{"compound": "wurtzite CdS, space group P6₃mc (No. 186), doped with Br at 1.39% of the S sites (2.8×10^20 cm^-3)", "system": "periodic array of neutral dopants, at the undoped r2SCAN+rVV10 lattice, no spin-orbit coupling", "method": "r2SCAN meta-GGA", "remark": "not checked against measurements", "M_rms·V_cell for dopant scattering of electrons (q = 0.31 Å⁻¹, states 0.46 eV from Ec) [eV Å³]": 130}
{"compound": "elementary step AlI3* → AlI2* + I* on the Al/Ni-terminated NiAl(110) surface precovered by 1.2 iPr-amd nm⁻²", "system": "1.64 nm² cell, iPr-amd: N,N'-diisopropylacetamidinate", "method": "optB88-vdW//rev-vdW-DF2", "remark": "the same calculation in rev-vdW-DF2 missed its lab check on clean surfaces' barriers; a bond is so stretched that an adsorbate may be little more than its pieces; an adsorbed state may be short-lived; it may split as it lands; no saddle was found on the path; the top lies below the separated reactants or products", "energy of the highest point on the proposed path relative to the adsorbed reactant [eV]": -0.10}
{"compound": "hydroxylated cubic bixbyite Y2O3(111) with 3.1 bridging OH groups per nm²", "system": "reaction O-H* + ZnEt2 → O-ZnEt* + C2H6 (first ligand exchange), 1.94 nm² cell", "method": "r²SCAN+rVV10", "zero-point correction to Ea from the adsorbed state [eV]": -0.12, "zero-point energy correction to the transition-state energy relative to the separated reactants [eV]": -0.11, "ZPE correction to the adsorption energy of the unreacted adsorbed state [eV]": 0.01, "ZPE correction to the reaction energy, separated reactants → separated products [eV]": -0.01}
{"compound": "monoclinic HfO2", "space_group": "P21/c", "system": "Pb on Hf's site, charge +1, spin 1/2, about C1 symmetry, nucleus: Hf with 7 O at 2.04 to 2.22 Å, 2.17 Å from the atom with the most spin", "method": "PBEsol on HSE06 geometries", "remark": "the isotropic part lacks core polarization", "A_iso(¹⁷⁷Hf) [MHz]": -10.7, "dipolar ¹⁷⁷Hf hyperfine coupling constant T (A∥ = a_iso + 2T) [MHz]": -0.28}
{"compound": "amorphous In-Ga oxide (In:Ga = 1:1)", "system": "Ga atom (bonded to 5 O at 1.86 to 2.13 Å), defect-free, quenched sample 6", "method": "LAK on r²SCAN geometries", "remark": "such values missed their lab check; a learned potential made the glass", "C_Q(⁷¹Ga) [MHz]": 12.0}
{"compound": "amorphous In-Ga-Zn oxide (In:Ga:Zn = 2:1:2)", "system": "Zn atom (bonded to 4 O; 2.55 Å from the defect) at interstitial H (charge +1; as a hydroxyl; nearest metals Zn at 2.5 Å, Ga at 2.5 Å, Zn at 2.5 Å, In at 2.7 Å and In at 2.7 Å)", "method": "HSE06 on r²SCAN geometries", "remark": "such values missed their lab check; a learned potential made the glass; includes a lasting rearrangement of the glass", "nuclear quadrupole coupling constant C_Q of ⁶⁷Zn [MHz]": -25.2}
{"compound": "MgO", "space_group": "Fm-3m", "system": "Fe on Mg's site, charge +2, spin 2, about D4h symmetry, nucleus: Mg with 6 O at 2.06 to 2.16 Å, 4.25 Å from the atom with the most spin, mean of 2 alike", "method": "HSE06 hybrid DFT", "remark": "the isotropic part lacks core polarization", "²⁵Mg isotropic hyperfine coupling constant [MHz]": -0.39, "axial component b of the ²⁵Mg hyperfine tensor (A∥ = A_iso + 2b) [MHz]": -0.13}
{"compound": "gaseous VH(vinyl)3", "system": "name: hydridotrivinylvanadium", "method": "ωB97M-V without VV10//ωB97X-D3(BJ)", "remark": "not checked against measurements", "electronic contribution to the mean static polarizability [Å^3]": 16.8}
{"compound": "dimerized Ge(100)-(2×1) with one terminal Ge-H bond per dimer atom", "system": "etch step (*Ge)2(*GeH)GeCl + H2O(g) → (*Ge)2GeCl(OH) + *GeH2 (H2O breaking the Ge-Ge dimer bond), 1.28 nm² cell", "method": "r²SCAN+rVV10", "Ge-O distance at the transition state (a bond that the reaction forms) [Å]": 2.08, "Ge-H distance at the transition state (a bond that the reaction forms) [Å]": 2.23, "oxygen–hydrogen separation in the transition state for the bond that breaks [Å]": 1.01, "TS bond distance of the Ge–Ge bond cleaved in the reaction [Å]": 3.28}
{"compound": "cubic GaAs", "system": "nearest-neighbor Be(Ga)–As(Ga) pair, in its lowest form at each charge", "method": "r2SCAN meta-GGA", "lowest eigenvalue of the elastic dipole tensor in charge state 0 (positive for lattice expansion) [eV]": -2.9, "P2 (q = 0), elastic dipole tensor eigenvalue with P1 ≤ P2 ≤ P3 (positive for expansion) [eV]": -2.7, "largest eigenvalue of the defect force-dipole tensor at charge 0 (positive when the defect expands the lattice) [eV]": -1.5}
{"compound": "amorphous SiO_x network with stoichiometry x = 1.5 (represented by Si44O66)", "system": "reaction Si-O + NH3 → Si-NH2 + H-O of one molecule with one Si-O bond, at one 1.62 Å bond picked as typical, with the attacked Si bonded to 3 O and 1 Si, and the leaving O to 2 Si at an angle of 150° to the bond", "method": "transition-state theory on r²SCAN+rVV10", "remark": "not checked against measurements; the glass is a bond-switching model; no tunnelling or back reaction", "log₁₀ A (pre-exponential factor A in s⁻¹, with zero-point correction, 900 °C)": 10.7}
{"compound": "aqueous Si–N bond cleavage in Si(NH2)2(OH)-N(SiH3)2 (Si3N4 cluster model) by H2O with the assistance of NH3", "system": "3 further explicit waters, etchant at 1 mol/L, associative path", "method": "PBE0-D3(BJ)/SMD//B3LYP-D4", "remark": "this method missed its lab check; probably overstates the barrier, as another protonated group would leave first; ωB97M-V's Si-N barriers are far below those from measured etch rates", "Gibbs free energy barrier at 25 °C (largest rise from the reactants or any preceding minimum, including off-path minima) [kJ/mol]": 82.5, "log10 k (Eyring, per bond, k in s⁻¹, 25 °C, 1 M etchant)": -1.7}
{"compound": "amorphous In-Zn oxide (In:Zn = 5:1)", "system": "O atom (bonded to 1 In and 2 Zn; 3.80 Å from the defect) at an O vacancy holding one H (charge -1; as H on metal; the missing O was bonded to 4 In; nearest metals In at 1.9 Å, In at 2.0 Å, In at 2.3 Å, In at 2.9 Å and Zn at 3.7 Å)", "method": "r2SCAN meta-GGA", "remark": "not checked against measurements; a learned potential made the glass; it may ionize in a larger cell; metals trap two of the electrons, and in HSE06 such forms are almost never as stable as charge +1; without the cell's charged background, about 0.2 eV higher per unit of positive charge; with the core hole its sign may differ", "O 1s BE shift (initial state only) vs. mean O BE of the defect-free film [eV]": -0.60, "initial-state O 1s core-level binding energy shift relative to the same atom in the defect-free structure [eV]": -0.15}
{"compound": "bare Mo(110) surface", "system": "ordered monolayer of the phosphonic acid C6H2F5O3P (R-PO(OH)2 → RPO3H* + ½ H2, R = pentafluorophenyl)", "method": "rev-vdW-DF2", "remark": "not checked against measurements; a small difference, which magnifies errors", "differential reaction energy per molecule from 2.86 to 3.58 molecules/nm² (negative = favorable) [eV]": -3.6, "differential reaction energy per molecule from 3.58 to 4.09 molecules/nm² (negative = favorable) [eV]": -4.1}
{"compound": "non-crystalline In-Ga oxide of metal composition In:Ga = 1:2", "system": "In atom (with a share of the trapped electrons; neighbours O at 2.08, 2.23, 2.41 and 2.45 Å; nearest metal Ga at 2.70 Å; 1.87 Å from the defect) at an O vacancy (charge 0; the missing O was bonded to 1 In and 2 Ga; nearest metals Ga at 1.5 Å, In at 1.9 Å, Ga at 2.4 Å, In at 3.2 Å and Ga at 3.6 Å)", "method": "r2SCAN meta-GGA", "remark": "such values missed their lab check, which had only other elements; a learned potential made the glass", "indium-115 quadrupolar coupling C_Q [MHz]": -364, "quadrupole asymmetry parameter η": 0.37}
{"compound": "the reaction CH3CH(CH)NCHCNC(CH3)CH3* → CH3C(CH3)NCCHN* + CH3CHCH* on Co/Si-terminated CoSi2(110)", "method": "rev-vdW-DF2", "remark": "this method missed its lab check", "intrinsic activation energy of the surface step, from the adsorbed reactant [eV]": 0.73}